Calculated properties

r2SCAN gives B-substituted wurtzite AlN (8.33% cation-site substitution) ((0001) film, equibiaxial strain -2%, one SQS realization (Al44B4N48), single polarization domain) (remark: not checked against measurements) a C11 of 467 GPa, a C12 of 174 GPa, a C13 of 114 GPa, a C33 of 445 GPa and a C44 of 121 GPa. PBEsol on r2SCAN geometries gives 1/2[110](001) slip in Cu3Pt [Pm-3m] (interplanar spacing 1.84 Å at the slip plane) (remark: not checked against measurements) a γ_usf with in-plane atomic positions held fixed and relaxation along the plane normal of 926 mJ/m² and a generalized stacking fault energy (GSFE) at the end of the slip path, relaxed only normal to the fault plane of -14.9 mJ/m². r2SCAN gives GaN in the wurtzite structure (uniform switching path through layered-hexagonal, (0001) film, ε_biax = -2%) (remark: not checked against measurements) a ferroelectric switching energy barrier of 683.9 meV per formula unit. r2SCAN gives a freestanding nanowire (growth direction [001], diameter 0.45 nm) of Ru2Si [Pnma] (wire stoichiometry Ru6Si3, 9 atoms in the 1D unit cell) a proportion of bulk bonds up to 2.94 Å long missing from the unrelaxed as-cut structure of 56 % and a fraction of undercoordinated atoms in the ideal bulk-cut structure of 100 %. PBEsol gives the band of the symmetric N-H stretch of hydrogen-bonded NH2 bonded to Si (one mode per cell) at the reacting site before the step N-MoF5* + N2H4 → N-MoF4(NHNH2)* + HF (earlier: MoF6 binds at N-H and loses F as HF; one surface proton had also moved) on β-Si3N4(0001) with 6.0 NH2 and 6.0 NH per nm² (1.5 nm² cell) an average length of the bonds undergoing the stretching vibration of 1.025 angstrom. In experiments on Al3Ta (phase not stated), the work function is 3 eV (1500 K, approximate). RPBE//rev-vdW-DF2 predicts that the (213) surface plane of tantalum trialuminide [I4/mmm] (outer planes as cut: Al/Ta/Al/Al at depths of 0.0/0.4/0.7/1.1 Å, axes: 3.8 × 3.8 × 8.6 Å) (remark: not checked against measurements) has a workfunction of 4.18 eV. harmonic transition-state theory on RPBE//rev-vdW-DF2 gives the reaction OBO* → BO* + O* on Ir(111) a log10 of the forward rate constant in s⁻¹ at 200 °C of -4.2, a log10 of the forward rate constant in s⁻¹ at 300 °C of -1.2, a log10 of the forward rate constant in s⁻¹ at 400 °C of 0.9 and a log₁₀(k_−1/s⁻¹), reverse step, per site with θ = 1 for each reacting adsorbate, T = 300 °C of 2.8. scalar-relativistic r2SCAN gives an isolated pair of neutral Si and Cu atoms (lowest electronic state found, spin-unrestricted) a number of spin-up minus spin-down electrons with the atoms 0.2 Å apart of 1, a number of spin-up minus spin-down electrons with the atoms 0.25 Å apart of 1, a number of spin-up minus spin-down electrons with the atoms 0.3 Å apart of 1, a number of spin-up minus spin-down electrons with the atoms 0.35 Å apart of 1, a number of spin-up minus spin-down electrons with the atoms 0.4 Å apart of 1 and a number of spin-up minus spin-down electrons with the atoms 0.45 Å apart of 1.